Simulation summary

orthorhombic Ni₁₄PtAu in Amm2 by r2SCAN => unscreened plasma frequency 5.46 eV, √⟨v_F²⟩ 3.87 ×10⁵ m/s, ρ0 × λ 8.62 ×10⁻¹⁶ Ω m², ωp,min 4.84 eV, largest principal plasma frequency 5.91 eV, ρλ product along the best axis 7.41 ×10⁻¹⁶ Ω m²
rhombohedral Co₃NiAlGe₃ in R3 by r2SCAN => shear modulus G 93.5 GPa, E-modulus 240 GPa, lateral contraction ratio ν 0.28, ρ_calc 8.33 g/cc, bulk modulus 184 GPa, universal elastic anisotropy index 0.04
tetragonal Cu₃Al in P4/mmm by r2SCAN => average interband ε₂ between 800 and 2500 nm 20
monoclinic K₂(OH)Cl in P2₁/m by HSE06 => calculated Eg^dir 5.49 eV, calculated band gap including spin-orbit coupling 5.49 eV
monoclinic Sc₃Ru₂Ga₄ in C2/m by r2SCAN => elastic stiffness constant C44 58.2 GPa, elastic stiffness constant C55 86.8 GPa, elastic stiffness constant C66 58.7 GPa, elastic stiffness constant C15 -10.9 GPa, elastic stiffness constant C25 -25.2 GPa, elastic stiffness constant C35 -23.9 GPa
scheelite-type lutetium phosphate by r2SCAN => dNN(P–O) 1.55 Å, dNN(Lu–O) 2.30 Å
trigonal Rb₂IrF₆ in P-3m1 by r2SCAN => density-of-states mass of conduction electrons 13 m_e, effective conduction band density of states (300 K) 1.2e+21 cm⁻³, energy of the next same-spin conduction band above the lowest conduction band 2.61 eV, hole effective mass 18 m_e, valence-band density-of-states effective mass 19 m_e, effective density of states at the valence band edge at 300 K 2.1e+21 cm⁻³
monoclinic Na₃Fe₂SbO₆ in C2/m by r2SCAN+U => average Bader volume of Na 7.8 Å3, average Bader volume of Fe 10.0 Å3, average Bader volume of Sb 9.1 Å3, average Bader volume of O 14.0 Å3